DFT results

[r²SCAN+rVV10] P21/c monoclinic phase of ZrO2 with N dopants at 3.12% of anion sites and charge-neutralizing O vacancies at 1.56% of sites, clamped to the polar phase's (001) plane at +2% biaxial strain, in its own lowest orientation, Zr32O61N2 cell (remark: not checked against measurements): shortest edge of the pseudocubic cell = 5.161 Å, middle edge of the pseudocubic cell = 5.166 Å, longest edge of the pseudocubic cell = 5.372 Å
[r2SCAN meta-GGA] charge-compensated Sc-doped tetragonal HfO2 (P42/nmc) with Sc on 6.25% of cation sites and vacancies on 1.56% of O sites, clamped to the polar phase's (111) plane at -2% biaxial strain, in its own lowest orientation, one quasi-random Hf30Sc2O63 cell (remark: not checked against measurements; the tetragonal cell is distorted, and is tetragonal only on average): shortest edge of the pseudocubic cell = 5.105 Å, middle edge of the pseudocubic cell = 5.107 Å, longest edge of the pseudocubic cell = 5.258 Å
[DFT (PBEsol)] HfO2 in the tetragonal P42/nmc phase with 12.5% gadolinium and 12.5% niobium substitution on the cation sublattice, stress-free, one quasi-random Hf24Gd4Nb4O64 cell (remark: not checked against measurements): shortest edge of the pseudocubic cell = 5.091 Å, middle edge of the pseudocubic cell = 5.107 Å, longest edge of the pseudocubic cell = 5.173 Å
[r²SCAN+rVV10] ZrO2 in the tetragonal P42/nmc phase with 3.12% lanthanum and 3.12% niobium substitution on the cation sublattice, stress-free, one quasi-random Zr30LaNbO64 cell (remark: not checked against measurements): shortest edge of the pseudocubic cell = 5.095 Å, middle edge of the pseudocubic cell = 5.102 Å, longest edge of the pseudocubic cell = 5.223 Å
[r2SCAN meta-GGA] gadolinium-doped Hf0.5Zr0.5O2, monoclinic P21/c polymorph, 18.8% cation-site substitution, 4.69% of O sites vacant as compensation, stress-free, one quasi-random Hf13Zr13Gd6O61 cell (remark: not checked against measurements): shortest edge of the pseudocubic cell = 5.217 Å, middle edge of the pseudocubic cell = 5.239 Å, longest edge of the pseudocubic cell = 5.361 Å
[DFT-LDA] scandium-doped Hf0.5Zr0.5O2, monoclinic P21/c polymorph, 6.25% cation-site substitution, 1.56% of O sites vacant as compensation, clamped to the polar phase's (001) plane at +3% biaxial strain, in its own lowest orientation, one quasi-random Hf15Zr15Sc2O63 cell (remark: not checked against measurements): shortest edge of the pseudocubic cell = 5.050 Å, middle edge of the pseudocubic cell = 5.146 Å, longest edge of the pseudocubic cell = 5.343 Å
[r²SCAN+rVV10] 3.12 cat.% Al + 3.12 cat.% Sc co-doped tetragonal Hf0.5Zr0.5O2 (P42/nmc) with compensating O vacancies on 1.56% of O sites, stress-free, one quasi-random Hf15Zr15AlScO63 cell (remark: not checked against measurements; the tetragonal cell is distorted, and is tetragonal only on average): shortest edge of the pseudocubic cell = 5.059 Å, middle edge of the pseudocubic cell = 5.070 Å, longest edge of the pseudocubic cell = 5.172 Å
[r2SCAN meta-GGA] Hf0.5Zr0.5O2 in the monoclinic P21/c phase with cation-site fractions of 6.25% Al and 3.12% Ce and a compensating O-site vacancy fraction of 1.56%, stress-free, one quasi-random Zr15Hf14Al2CeO63 cell (remark: not checked against measurements): shortest edge of the pseudocubic cell = 5.135 Å, middle edge of the pseudocubic cell = 5.180 Å, longest edge of the pseudocubic cell = 5.299 Å
[DFT-LDA] Ce-substituted Pbca Hf0.5Zr0.5O2 (antipolar orthorhombic), Ce/(all cations) = 6.25%, clamped to the polar phase's (001) plane at -3% biaxial strain, in its own lowest orientation, one quasi-random Hf15Zr15Ce2O64 cell (remark: not checked against measurements): shortest edge of the pseudocubic cell = 4.874 Å, middle edge of the pseudocubic cell = 5.058 Å, longest edge of the pseudocubic cell = 5.260 Å
[DFT (PBEsol)] Ge:Hf0.5Zr0.5O2 in the non-polar Pbcn phase, 3.12% Ge on cation sites, stress-free, one quasi-random Zr16Hf15GeO64 cell (remark: not checked against measurements): shortest edge of the pseudocubic cell = 4.935 Å, middle edge of the pseudocubic cell = 5.181 Å, longest edge of the pseudocubic cell = 5.671 Å
[r²SCAN+rVV10] calcium-doped ZrO2, monoclinic P21/c polymorph, 6.25% cation-site substitution, 3.12% of O sites vacant as compensation, stress-free, one quasi-random Zr30Ca2O62 cell (remark: not checked against measurements): shortest edge of the pseudocubic cell = 5.166 Å, middle edge of the pseudocubic cell = 5.199 Å, longest edge of the pseudocubic cell = 5.336 Å
[DFT (PBEsol)] monoclinic (P21/c) Hf0.5Zr0.5O2 with Er on 6.25% of the cation sites and compensating vacancies on 1.56% of the O sites, clamped to the polar phase's (111) plane at 0% biaxial strain, in its own lowest orientation, one quasi-random Hf15Zr15Er2O63 cell (remark: not checked against measurements; the monoclinic phase is strongly distorted): shortest edge of the pseudocubic cell = 5.091 Å, middle edge of the pseudocubic cell = 5.185 Å, longest edge of the pseudocubic cell = 5.379 Å